Formula; Symmetry; Functional; N(E) within ~0.4 eV of EF [states/eV per atom]
W3NbSi8; Cmmm; GGA-PBEsol; 0.215